Computed values

Calculations on MgP2 (space group Pna21, no. 33) with r2SCAN+D3(BJ)-ATM yield a CBM effective mass of 0.50 m₀.
With LDA, we obtain for AuSbSe2 (space group R-3m, no. 166) (remark: doubtful) a CBM effective mass of 0.20 m₀.
With HSE06, we obtain for Mg2Zr3O8 (space group C2/m, no. 12) (remark: doubtful) a CBM effective mass of 1.26 m₀.
Calculations on CsRb3Tl2Ag2Te4 (space group Pm) with PBEsol yield a CBM effective mass of 0.38 m₀.
Calculations on SbSeI (space group P63mc, no. 186) with LDA yield a CBM effective mass of 0.87 m₀.
Calculations on SrGaTaO5 (space group C2/c) with r²SCAN yield a CBM effective mass of 0.75 m₀.
With PBEsol, we obtain for ZrSi3C4 (space group P-4m2, no. 115) a CBM effective mass of 0.49 m₀.
With GFN1-xTB (tight binding), we obtain for TiSi4C5 (space group P3m1, no. 156) a CBM effective mass of 1.43 m₀.
With PBEsol, we obtain for MgGeN2 (space group I-42d, no. 122) a CBM effective mass of 0.23 m₀.
With WC, we obtain for MnHfCl6 (space group R-3) (remark: doubtful) a CBM effective mass of 1.26 m₀.
Calculations on Na2SiSO6 (space group R3, no. 146) with PBEsol yield a CBM effective mass of 0.61 m₀.
Calculations on In2CS (space group P-4m2, no. 115) with TASK yield a CBM effective mass of 0.10 m₀.
Calculations on Zn2CdSe2Te (space group Cmc21, no. 36) with r²SCAN yield a CBM effective mass of 0.11 m₀.
Calculations on Be2CdZnSe4 (space group R3m, no. 160) with HSE06 yield a CBM effective mass of 0.18 m₀.
Calculations on RbClF2 (space group R-3m, no. 166) with LDA yield a CBM effective mass of 1.34 m₀.
Calculations on RbAcS2 (space group P63/mmc, no. 194) with EV93 yield a CBM effective mass of 0.73 m₀.